DFT results

tetragonal ordered Mg₀.₂₅Cd₀.₅Zn₀.₂₅S (I4̄2m, tetragonal) was studied in r2SCAN+rVV10, where its formation energy per atom equals -1.03 eV atom⁻¹. wolframite InTaO4 (P2/c) was studied in r2SCAN meta-GGA, where its formation energy per atom equals -2.63 eV atom⁻¹.